r2SCAN gives an O atom (bonded to 2 In and 1 Zn; 2.84 Å from the defect) at an O vacancy (charge 0; the missing O was bonded to 2 In and 2 Zn; nearest metals Zn at 1.7 Å, In at 2.0 Å, In at 2.1 Å, Zn at 2.4 Å and In at 3.2 Å) in amorphous In-Ga-Zn oxide (In:Ga:Zn = 1:1:2) (remark: not checked against measurements; a learned potential made the glass; with the core hole its sign may differ) an O 1s binding energy shift without final-state effects, relative to the O average in the defect-free film of -0.20 eV and an initial-state contribution to the O 1s binding energy shift, referenced to the same atom with no defect present of -0.04 eV.

r2SCAN gives an O atom (bonded to 1 In and 2 Ga; 2.65 Å from the defect) at an O vacancy (charge +2; the missing O was bonded to 2 In and 2 Ga; nearest metals Ga at 2.0 Å, Ga at 2.3 Å, In at 2.5 Å, In at 2.5 Å and Ga at 3.0 Å) in non-crystalline InGaZnO4 formed by cooling at 3 kelvin per picosecond (remark: not checked against measurements; a learned potential made the glass; without the cell's charged background, about 0.2 eV higher per unit of positive charge; with the core hole its sign may differ) an O 1s binding energy shift without final-state effects, relative to the O average in the defect-free film of 0.57 eV and an initial-state contribution to the O 1s binding energy shift, referenced to the same atom with no defect present of 0.32 eV.

r2SCAN predicts that an O atom (bonded to 3 Ga; 3.17 Å from the defect) at an O vacancy holding one H (charge +1; as H on metal; the missing O was bonded to 1 In and 2 Ga; nearest metals Zn at 2.0 Å, In at 2.3 Å, Ga at 2.7 Å, Ga at 3.1 Å and Ga at 3.4 Å) in amorphous phase of In-Ga-Zn-O with 1:4:1 cation stoichiometry (remark: not checked against measurements; a learned potential made the glass; includes a lasting rearrangement of the glass; without the cell's charged background, about 0.2 eV higher per unit of positive charge; with the core hole its sign may differ) has an O 1s binding energy shift without final-state effects, relative to the O average in the defect-free film of 0.91 eV and an initial-state contribution to the O 1s binding energy shift, referenced to the same atom with no defect present of -0.04 eV.

r2SCAN predicts that an O atom (bonded to 4 In; 2.47 Å from the defect) at an O vacancy (charge +2; the missing O was bonded to 3 In; nearest metals In at 2.5 Å, In at 2.5 Å, In at 2.5 Å, In at 3.3 Å and Zn at 3.4 Å) in amorphous phase of In-Ga-Zn-O with 2:1:2 cation stoichiometry (remark: not checked against measurements; a learned potential made the glass; includes a lasting rearrangement of the glass; without the cell's charged background, about 0.2 eV higher per unit of positive charge; with the core hole its sign may differ) has an O 1s binding energy shift without final-state effects, relative to the O average in the defect-free film of 0.43 eV and an initial-state contribution to the O 1s binding energy shift, referenced to the same atom with no defect present of 0.25 eV.

r2SCAN gives an O atom (bonded to 2 Ga and 1 Zn; 2.37 Å from the defect) at an O vacancy holding one H (charge -1; as H on metal; the missing O was bonded to 3 Ga; nearest metals Ga at 1.3 Å, Ga at 2.0 Å, Ga at 2.4 Å, Ga at 3.0 Å and Ga at 3.5 Å) in amorphous GaZnO_x (Ga/Zn = 5/1) (remark: not checked against measurements; a learned potential made the glass; metals trap two of the electrons, and in HSE06 such forms are almost never as stable as charge +1; without the cell's charged background, about 0.2 eV higher per unit of positive charge; with the core hole its sign may differ) an O 1s binding energy shift without final-state effects, relative to the O average in the defect-free film of -0.55 eV and an initial-state contribution to the O 1s binding energy shift, referenced to the same atom with no defect present of -0.35 eV.

r2SCAN gives an O atom (bonded to 2 In and 1 Ga; 3.10 Å from the defect) at an O vacancy (charge 0; the missing O was bonded to 2 In and 1 Ga; nearest metals Ga at 1.5 Å, In at 1.8 Å, In at 2.5 Å, Ga at 3.4 Å and Zn at 3.5 Å) in amorphous phase of In-Ga-Zn-O with 3:1:2 cation stoichiometry (remark: not checked against measurements; a learned potential made the glass; with the core hole its sign may differ) an O 1s binding energy shift without final-state effects, relative to the O average in the defect-free film of -0.35 eV and an initial-state contribution to the O 1s binding energy shift, referenced to the same atom with no defect present of 0.10 eV.

r2SCAN gives an O atom (bonded to 3 Ga; 3.87 Å from the defect) at an O vacancy holding one H (charge -1; as H on metal; the missing O was bonded to 3 Ga; nearest metals Ga at 1.5 Å, Ga at 1.7 Å, Ga at 2.2 Å, Ga at 2.9 Å and Ga at 3.4 Å) in amorphous Ga2O3 (remark: not checked against measurements; a learned potential made the glass; metals trap two of the electrons, and in HSE06 such forms are almost never as stable as charge +1; includes a lasting rearrangement of the glass; without the cell's charged background, about 0.2 eV higher per unit of positive charge; with the core hole its sign may differ) an O 1s binding energy shift without final-state effects, relative to the O average in the defect-free film of -0.37 eV and an initial-state contribution to the O 1s binding energy shift, referenced to the same atom with no defect present of -0.14 eV.

r2SCAN gives an O atom (bonded to 1 Ga and 3 Zn; 2.92 Å from the defect) at an O vacancy holding one H (charge -1; as H on metal; the missing O was bonded to 1 Ga and 3 Zn; nearest metals Ga at 1.5 Å, Zn at 1.7 Å, Zn at 1.8 Å, Zn at 2.0 Å and Ga at 3.3 Å) in amorphous GaZnO_x (Ga/Zn = 1/1) (remark: not checked against measurements; a learned potential made the glass; metals trap two of the electrons, and in HSE06 such forms are almost never as stable as charge +1; without the cell's charged background, about 0.2 eV higher per unit of positive charge; with the core hole its sign may differ) an O 1s binding energy shift without final-state effects, relative to the O average in the defect-free film of -0.47 eV and an initial-state contribution to the O 1s binding energy shift, referenced to the same atom with no defect present of 0.03 eV.

r2SCAN gives an O atom (bonded to 3 In; 3.69 Å from the defect) at an O vacancy (charge +2; the missing O was bonded to 4 In; nearest metals In at 2.4 Å, Ga at 2.4 Å, In at 2.6 Å, In at 2.7 Å and In at 2.7 Å) in amorphous phase of In-Ga-Zn-O with 3:1:1 cation stoichiometry (remark: not checked against measurements; a learned potential made the glass; the structure isn't a minimum in HSE06; without the cell's charged background, about 0.2 eV higher per unit of positive charge; with the core hole its sign may differ) an O 1s binding energy shift without final-state effects, relative to the O average in the defect-free film of 0.22 eV and an initial-state contribution to the O 1s binding energy shift, referenced to the same atom with no defect present of 0.26 eV.

r2SCAN gives an O atom (bonded to 1 In and 3 Zn; 3.57 Å from the defect) at interstitial H (charge -1; as a hydroxyl; nearest metals Zn at 2.3 Å, Zn at 2.4 Å, Zn at 2.5 Å, Zn at 2.7 Å and Zn at 2.9 Å) in amorphous InZnO_x (In/Zn = 1/3) (remark: not checked against measurements; a learned potential made the glass; it may ionize in a larger cell; metals trap two of the electrons, and in HSE06 such forms are almost never as stable as charge +1; includes a lasting rearrangement of the glass; without the cell's charged background, about 0.2 eV higher per unit of positive charge; with the core hole its sign may differ) an O 1s binding energy shift without final-state effects, relative to the O average in the defect-free film of 0.04 eV and an initial-state contribution to the O 1s binding energy shift, referenced to the same atom with no defect present of 0.47 eV.

r2SCAN predicts that an O atom (bonded to 2 Ga and 2 Zn; 3.33 Å from the defect) at an O vacancy (charge 0; the missing O was bonded to 1 Ga and 2 Zn; nearest metals Zn at 1.4 Å, Ga at 1.5 Å, Zn at 2.2 Å, Ga at 3.2 Å and Ga at 3.5 Å) in amorphous Ga-Zn oxide (Ga:Zn = 1:2) (remark: not checked against measurements; a learned potential made the glass; with the core hole its sign may differ) has an O 1s binding energy shift without final-state effects, relative to the O average in the defect-free film of 0.38 eV and an initial-state contribution to the O 1s binding energy shift, referenced to the same atom with no defect present of 0.10 eV.

r2SCAN gives an O atom (bonded to 3 Ga; 3.32 Å from the defect) at an O vacancy holding one H (charge +1; as H on metal; the missing O was bonded to 2 Ga and 1 Zn; nearest metals Ga at 1.8 Å, Zn at 1.9 Å, Ga at 2.6 Å, Ga at 2.7 Å and Ga at 3.7 Å) in amorphous phase of In-Ga-Zn-O with 2:1:1 cation stoichiometry (remark: not checked against measurements; a learned potential made the glass; without the cell's charged background, about 0.2 eV higher per unit of positive charge; with the core hole its sign may differ) an O 1s binding energy shift without final-state effects, relative to the O average in the defect-free film of 0.56 eV and an initial-state contribution to the O 1s binding energy shift, referenced to the same atom with no defect present of 0.12 eV.

r2SCAN predicts that an O atom (bonded to 2 In and 2 Ga; 3.81 Å from the defect) at interstitial H (charge -1; as a hydroxyl; nearest metals Ga at 2.4 Å, In at 2.5 Å, Ga at 2.6 Å, In at 2.6 Å and In at 2.7 Å) in amorphous InGaO_x (In/Ga = 2/1) (remark: not checked against measurements; a learned potential made the glass; metals trap two of the electrons, and in HSE06 such forms are almost never as stable as charge +1; without the cell's charged background, about 0.2 eV higher per unit of positive charge; with the core hole its sign may differ) has an O 1s binding energy shift without final-state effects, relative to the O average in the defect-free film of 0.02 eV and an initial-state contribution to the O 1s binding energy shift, referenced to the same atom with no defect present of 0.21 eV.

r2SCAN gives an O atom (bonded to 4 In; 3.00 Å from the defect) at an O vacancy holding one H (charge +1; as H on metal; the missing O was bonded to 3 In; nearest metals In at 2.1 Å, In at 2.2 Å, In at 2.3 Å, In at 3.5 Å and In at 3.8 Å) in amorphous phase of In-Ga-Zn-O with 10:1:1 cation stoichiometry (remark: not checked against measurements; a learned potential made the glass; without the cell's charged background, about 0.2 eV higher per unit of positive charge; with the core hole its sign may differ) an O 1s binding energy shift without final-state effects, relative to the O average in the defect-free film of 0.06 eV and an initial-state contribution to the O 1s binding energy shift, referenced to the same atom with no defect present of 0.10 eV.

r2SCAN predicts that an O atom (bonded to 3 In and 1 Zn; 2.62 Å from the defect) at an O vacancy holding one H (charge -1; as H on metal; the missing O was bonded to 3 In and 1 Zn; nearest metals Zn at 1.6 Å, In at 2.1 Å, In at 2.2 Å, In at 3.6 Å and In at 3.7 Å) in amorphous phase of In-Ga-Zn-O with 4:1:1 cation stoichiometry (remark: not checked against measurements; a learned potential made the glass; it may ionize in a larger cell; metals trap two of the electrons, and in HSE06 such forms are almost never as stable as charge +1; includes a lasting rearrangement of the glass; without the cell's charged background, about 0.2 eV higher per unit of positive charge; with the core hole its sign may differ) has an O 1s binding energy shift without final-state effects, relative to the O average in the defect-free film of 0.21 eV and an initial-state contribution to the O 1s binding energy shift, referenced to the same atom with no defect present of 0.37 eV.

r2SCAN gives an O atom (neighbours Zn at 2.01 Å (which has 4 O), In at 2.07 Å (4 O), In at 2.20 Å (6 O); 2.69 Å from the defect) at an O vacancy (charge +2; the missing O was bonded to 2 In and 2 Zn; nearest metals Zn at 2.1 Å, In at 2.3 Å, In at 2.5 Å, Zn at 3.0 Å and Zn at 3.1 Å) in amorphous InZnO_x (In/Zn = 1/1) (remark: not checked against measurements; a learned potential made the glass; without the cell's charged background, about 0.2 eV higher per unit of positive charge; with the core hole its sign may differ) an O 1s binding energy shift without final-state effects, relative to the O average in the defect-free film of 0.39 eV and an initial-state contribution to the O 1s binding energy shift, referenced to the same atom with no defect present of 0.43 eV.

r2SCAN gives an O atom (bonded to 2 In and 2 Zn; 3.52 Å from the defect) at an O vacancy (charge 0; the missing O was bonded to 2 In and 2 Zn; nearest metals Zn at 1.6 Å, In at 1.7 Å, In at 2.4 Å, Zn at 2.4 Å and Zn at 3.7 Å) in amorphous phase of In-Ga-Zn-O with 2:1:3 cation stoichiometry (remark: not checked against measurements; a learned potential made the glass; with the core hole its sign may differ) an O 1s binding energy shift without final-state effects, relative to the O average in the defect-free film of -0.47 eV and an initial-state contribution to the O 1s binding energy shift, referenced to the same atom with no defect present of -0.36 eV.

r2SCAN gives an O atom (bonded to 2 In and 2 Zn; to 3 In and 1 Zn without the defect; 3.01 Å from the defect) at an O vacancy holding one H (charge -1; as H on metal; the missing O was bonded to 3 In and 1 Zn; nearest metals In at 1.8 Å, In at 2.0 Å, Zn at 2.1 Å, In at 3.2 Å and In at 3.4 Å) in amorphous InZnO_x (In/Zn = 2/1) (remark: not checked against measurements; a learned potential made the glass; it may ionize in a larger cell; metals trap two of the electrons, and in HSE06 such forms are almost never as stable as charge +1; includes a lasting rearrangement of the glass; without the cell's charged background, about 0.2 eV higher per unit of positive charge; with the core hole its sign may differ) an O 1s binding energy shift without final-state effects, relative to the O average in the defect-free film of -0.08 eV and an initial-state contribution to the O 1s binding energy shift, referenced to the same atom with no defect present of 0.01 eV.

r2SCAN predicts that an O atom (bonded to 1 In, 1 Ga and 1 Zn; 2.67 Å from the defect) at an O vacancy (charge +2; the missing O was bonded to 2 In, 1 Ga and 1 Zn; nearest metals In at 2.0 Å, Zn at 2.3 Å, Ga at 2.3 Å, In at 2.7 Å and In at 3.4 Å) in amorphous phase of In-Ga-Zn-O with 4:2:3 cation stoichiometry (remark: not checked against measurements; a learned potential made the glass; the structure isn't a minimum in HSE06; without the cell's charged background, about 0.2 eV higher per unit of positive charge; with the core hole its sign may differ) has an O 1s binding energy shift without final-state effects, relative to the O average in the defect-free film of -0.04 eV and an initial-state contribution to the O 1s binding energy shift, referenced to the same atom with no defect present of 0.05 eV.

r2SCAN gives an O atom (bonded to 4 In; 3.08 Å from the defect) at an O vacancy (charge 0; the missing O was bonded to 4 In; nearest metals In at 1.6 Å, In at 1.8 Å, In at 2.2 Å, In at 2.5 Å and In at 3.6 Å) in amorphous In2O3 (remark: not checked against measurements; a learned potential made the glass; with the core hole its sign may differ) an O 1s binding energy shift without final-state effects, relative to the O average in the defect-free film of 0.35 eV and an initial-state contribution to the O 1s binding energy shift, referenced to the same atom with no defect present of 0.14 eV.

r2SCAN predicts that an O atom (bonded to 4 Zn; 3.52 Å from the defect) at an O vacancy (charge 0; the missing O was bonded to 4 Zn; nearest metals Zn at 1.6 Å, Zn at 1.7 Å, Zn at 1.7 Å, Zn at 1.9 Å and Zn at 3.7 Å) in amorphous Ga-Zn oxide (Ga:Zn = 1:5) (remark: not checked against measurements; a learned potential made the glass; with the core hole its sign may differ) has an O 1s binding energy shift without final-state effects, relative to the O average in the defect-free film of 0.06 eV and an initial-state contribution to the O 1s binding energy shift, referenced to the same atom with no defect present of -0.10 eV.

r2SCAN predicts that an O atom (bonded to 1 Ga and 3 Zn; 3.61 Å from the defect) at an O vacancy (charge 0; the missing O was bonded to 1 Ga and 3 Zn; nearest metals Zn at 2.1 Å, Zn at 2.1 Å, Zn at 2.5 Å, Ga at 2.6 Å and Ga at 3.1 Å) in amorphous In-Ga-Zn oxide (In:Ga:Zn = 1:3:6) (remark: not checked against measurements; a learned potential made the glass; with the core hole its sign may differ) has an O 1s binding energy shift without final-state effects, relative to the O average in the defect-free film of -0.02 eV and an initial-state contribution to the O 1s binding energy shift, referenced to the same atom with no defect present of -0.17 eV.

r2SCAN predicts that an O atom (bonded to 3 In and 1 Zn; 3.82 Å from the defect) at interstitial H (charge -1; as a hydroxyl; nearest metals In at 2.4 Å, In at 2.6 Å, In at 2.6 Å, Ga at 2.7 Å and In at 3.0 Å) in amorphous phase of In-Ga-Zn-O with 5:1:3 cation stoichiometry (remark: not checked against measurements; a learned potential made the glass; the structure isn't a minimum in HSE06; it may ionize in a larger cell; metals trap two of the electrons, and in HSE06 such forms are almost never as stable as charge +1; without the cell's charged background, about 0.2 eV higher per unit of positive charge; with the core hole its sign may differ) has an O 1s binding energy shift without final-state effects, relative to the O average in the defect-free film of 0.04 eV and an initial-state contribution to the O 1s binding energy shift, referenced to the same atom with no defect present of -0.13 eV.

PBEsol on HSE06 geometries predicts that the model's only O atom bonded to two In and one Zn in the amorphous InGaZn4O7 in a stack of amorphous Al2O3/amorphous InGaZn4O7 heterostructure (remark: atoms' shifts narrowly missed their lab check; one small model of the interface) has an O 1s initial-state CLS with respect to the average line position in the a-InGaZn4O7 interior of 0.36 eV.